Within HSEsol, the magnesium lanthanum zinc arsenide Mg$_2$LaZnAs$_3$ (P6$_3$/mmc, no. 194) is found to have a calculated smallest direct gap of 1.557 eV.
Br1 I5 Ti2 (Amm2, no. 38) (+3% biaxial strain in the (001) plane, other dimensions held) was studied in HSE06+D3, where its mean distance to the nearest neighbour equals 2.694 Å, its shortest distance from Br to its first shell of neighbours equals 2.520 Å and its longest distance from Br to its first shell of neighbours equals 2.520 Å.